At the WC level, Ga2SeSTe in Cc shows a directionally averaged hole effective mass (harmonic mean) of 0.423 m_0 and an energy relative to the composition-weighted average of Ga2Se2Te and Ga2S2Te in their I41md forms of -0.489 meV per atom.

At the GGA-PBEsol level, SrHBr2 in Pm shows a directionally averaged hole effective mass (harmonic mean) of 3.810 m_0, a polycrystalline shear modulus in the Voigt-Reuss-Hill approximation of 11.48 GPa, a VRH Young's modulus of 29.46 GPa, a maximum zone-centre phonon frequency ω_max of the modelled cell of 4035 cm⁻¹, a ν (Hill average) of 0.283 and a longitudinal wave speed c_L in a polycrystal of 3.051 km/s.

At the GGA-PBEsol level, GaSc2N3 in Imm2 (remark: doubtful: it relaxed to a cell whose proportions differ from the given one's by over 8%) shows a directionally averaged hole effective mass (harmonic mean) of 2.561 m_0.

According to GGA-PBEsol, Mg3Zn3SeO5 in R32 has a directionally averaged hole effective mass (harmonic mean) of 0.746 m_0 and a maximum zone-centre phonon frequency ω_max of the modelled cell of 588.5 cm⁻¹.

At the DFT-LDA level, Zn2GaPN4 in Pmn21 shows a directionally averaged hole effective mass (harmonic mean) of 1.018 m_0.

At the HSE06 hybrid DFT level, a freestanding sheet of MnPdO4 in C2/m (2 layers) (remark: not the ground state) shows a directionally averaged hole effective mass (harmonic mean) of 2.691 m_0 and a maximum spin magnetic moment on a single atom of 2.839 Bohr magnetons.

According to GGA-PBEsol, Be2Si2AsP3 in C2 has a directionally averaged hole effective mass (harmonic mean) of 0.286 m_0, a polycrystalline shear modulus in the Voigt-Reuss-Hill approximation of 66.59 GPa, a VRH Young's modulus of 161.6 GPa, a maximum zone-centre phonon frequency ω_max of the modelled cell of 600.6 cm⁻¹, an energy relative to the composition-weighted average of BeSiP2 and BeSiAs2 in their I-42d forms of 3.908 meV per atom and a ν (Hill average) of 0.213.

At the WC level, In2AlAs3 in C2221 shows a directionally averaged hole effective mass (harmonic mean) of 0.086 m_0.

At the OFR2 level, HgAlSCl in P3m1 shows a directionally averaged hole effective mass (harmonic mean) of 0.726 m_0.

At the r2SCAN meta-GGA level, AgBGeO4 in I-4 (remark: doubtful) shows a directionally averaged hole effective mass (harmonic mean) of 3.283 m_0.

According to r2SCAN meta-GGA, ScIn3GaN5 in Imm2 has a directionally averaged hole effective mass (harmonic mean) of 0.658 m_0.

At the r²SCAN+D3(BJ) level, Se3S in P1 (remark: doubtful) shows a directionally averaged hole effective mass (harmonic mean) of 0.850 m_0.